Calculated properties

Calculations on H in Rh containing 10 ppm Pt at 143 °C and +0.8 GPa with PBE with harmonic transition-state theory and trapping (remark: positive pressure is hydrostatic tension) yield a log10 of the apparent diffusivity in m²/s of -12.10 and a log₁₀[Φ/(mol m⁻¹ s⁻¹ Pa^(−1/2))] of -14.96.
With PBE with harmonic transition-state theory and trapping, we obtain for H in Al containing 2500 ppm Sc at 150 °C a log10 of the apparent diffusivity in m²/s of -9.367.
With PBE with harmonic transition-state theory and trapping, we obtain for H in W with 20000 ppm Ta at 500 °C a log10 of the apparent diffusivity in m²/s of -8.143 and a log₁₀[Φ/(mol m⁻¹ s⁻¹ Pa^(−1/2))] of -14.90.
With PBE with harmonic transition-state theory and trapping, we obtain for deuterium in rhodium containing 1000 ppm iridium at 150 °C a log10 of the apparent diffusivity in m²/s of -11.96.
With PBE with harmonic transition-state theory and trapping, we obtain for H in Al with 2000 ppm Y at 150 °C a log10 of the apparent diffusivity in m²/s of -9.378.
With PBE with harmonic transition-state theory and trapping, we obtain for deuterium in tungsten containing 20 ppm ruthenium at 300 °C a log10 of the apparent diffusivity in m²/s of -8.594 and a log₁₀[Φ/(mol m⁻¹ s⁻¹ Pa^(−1/2))] of -17.64.
Calculations on H in Cu containing 2 ppm Ca at 130 °C with PBE with harmonic transition-state theory and trapping yield a log10 of the apparent diffusivity in m²/s of -10.81 and a log₁₀[Φ/(mol m⁻¹ s⁻¹ Pa^(−1/2))] of -16.84.
With PBE with harmonic transition-state theory and trapping, we obtain for H in Cu containing 1000 ppm Ti at 455 °C a log10 of the apparent diffusivity in m²/s of -8.838 and a log₁₀[Φ/(mol m⁻¹ s⁻¹ Pa^(−1/2))] of -12.50.
Calculations on H in Rh containing 1000 ppm Ti at 136 °C and +1.5 GPa with PBE with harmonic transition-state theory and trapping (remark: positive pressure is hydrostatic tension) yield a log10 of the apparent diffusivity in m²/s of -12.14 and a log₁₀[Φ/(mol m⁻¹ s⁻¹ Pa^(−1/2))] of -14.89.